We ran DFT-r2SCAN on hexagonal IrCo (P-6m2, No. 187) and found that its average Co Bader charge is 0.42 e and its average Ir Bader charge is -0.42 e.
When hexagonal CoTe2 (P63mc, No. 186) is calculated with r2SCAN+rVV10, the reflectivity at 450 nm is 43 %, the reflectivity at 550 nm is 50 %, the reflectivity at 633 nm is 47 % and the reflectivity at 650 nm is 47 %.
We ran DFT-r2SCAN on RhSn3 (Cmce) and found that its interband contribution to ε_2 at 3 eV is 19 and its interband contribution to ε_2 at 5 eV is 8.9.
When cubic AuCsCl3 is calculated with r2SCAN+rVV10, the distance between the nearest gold and chlorine atoms is 2.55 Å and the distance between the nearest cesium and chlorine atoms is 3.61 Å.
We ran DFT-r2SCAN on tetragonal Tl2YBa (P4/mmm, No. 123) and found that its interband contribution to ε_2 at 0.5 eV is 26, its interband contribution to ε_2 at 0.75 eV is 20, its interband contribution to ε_2 at 1 eV is 20, its interband contribution to ε_2 at 1.25 eV is 24, its interband contribution to ε_2 at 1.5 eV is 22 and its interband contribution to ε_2 at 2 eV is 20.
When orthorhombic HgMgSe2 (Pmn21, No. 31) is calculated with r2SCAN+rVV10, the electron DOS effective mass is 0.13 mₑ, the CB effective density of states at room temperature is 1.1e+18 cm^-3, the energy difference between the first and second conduction bands is 2.00 eV, the hole mass is 0.55 mₑ, the effective hole mass for density of states calculations is 1.3 mₑ and the N_v at room temperature is 3.6e+19 cm^-3.
When tetragonal Sr2Ra2Sb2O (I4/mmm, No. 139) is calculated with r2SCAN+rVV10, the Sb 5s orbital occupancy per atom is 1.8, the occupied Sb 5s band centre relative to the VBM is -7.89 eV, the Sb 5p orbital occupancy per atom is 4.9, the occupied Sb 5p band centre relative to the VBM is -1.07 eV, the O 2p orbital occupancy per atom is 5.4 and the occupied O 2p band centre relative to the VBM is -2.81 eV.
We ran r2SCAN+U shifted to the HSE06 gap on Co2Ti3P6TeO24 (R3) and found that its long-wavelength refractive index is 1.93, its optical permittivity ε_opt is 3.72, its birefringence Δn at long wavelengths is 0.257, its refractive-index anisotropy at 589 nm is 1.394, its threshold energy for direct absorption of 1 per micrometer is 1.72 eV and its computed absorption edge offset above E_g is 0.00 eV.
When orthorhombic AuPd2Nb (Pmmn, No. 59) is calculated with DFT-r2SCAN, the second-order elastic constant C44 is 73.7 GPa, the second-order elastic constant C55 is 55.0 GPa and the second-order elastic constant C66 is 42.9 GPa.
We ran DFT-r2SCAN on orthorhombic ZnPt3Ba3 (Cmcm, No. 63) and found that its computed band gap is 0.00 eV.
When monoclinic Ga2Ca3Si2 (C2/m, No. 12) is calculated with DFT-r2SCAN, the average interband dielectric loss factor ε″ over the 800–2500 nm band is 13.
When orthorhombic RhMnGe (Ima2, No. 46) is calculated with DFT-r2SCAN, the second-order elastic constant C11 is 190 GPa, the second-order elastic constant C12 is 118 GPa, the second-order elastic constant C13 is 124 GPa, the second-order elastic constant C22 is 240 GPa, the second-order elastic constant C23 is 118 GPa and the second-order elastic constant C33 is 259 GPa.
When tetragonal Pt3ScSr2Ge4 (P-4m2, No. 115) is calculated with DFT-r2SCAN, the Ge 4p orbital occupancy per atom is 3.1 and the mean energy of the filled germanium 4p states measured from the Fermi level is -2.91 eV.
We ran r2SCAN with spin–orbit coupling on orthorhombic Pb4LiK2Rb (Cmcm, No. 63) and found that its VB spin splitting is 0.00 meV, its linear spin-splitting coefficient for holes is 0.00 eV Å, its CB spin splitting is 0.00 meV and its conduction-band spin-splitting coefficient α is 0.00 eV Å.
We ran r2SCAN+rVV10 shifted to the HSE06 gap on monoclinic RhCsP2S7 (C2, No. 5) and found that its computed absorption edge offset above E_g is 0.14 eV, its threshold energy for direct absorption of 10 per micrometer is 3.37 eV, its 589 nm absorption coefficient due to k-conserving transitions is 0.00 per μm and its η_max of an ideal 0.5 μm thick solar cell (direct transitions only) is 8.0 %.
When La3Ag2Al7 (R-3m) is calculated with DFT-r2SCAN, the interband contribution to ε_2 at 0.5 eV is 48, the interband contribution to ε_2 at 0.75 eV is 36, the interband contribution to ε_2 at 1 eV is 40, the interband contribution to ε_2 at 1.25 eV is 36, the interband contribution to ε_2 at 1.5 eV is 33 and the interband contribution to ε_2 at 2 eV is 31.